At the r2SCAN level, Rb3PdF5 in P4/mbm shows a B_0 of 28 GPa. At the r2SCAN level, HfPtCuAl in F-43m shows a B_0 of 176 GPa.